DFT results

According to LDA, CdSiAsN (I212121) (remark: doubtful: it includes the strain energy of another functional's geometry) has an energy relative to the composition-weighted average of CdSiAs2 and CdSiN2 in their I-42d forms of 199.0 meV/atom.

According to GGA-PBEsol, Cd2Si2As3N (C2) has an energy relative to the composition-weighted average of CdSiAs2 and CdSiN2 in their I-42d forms of 94.78 meV/atom.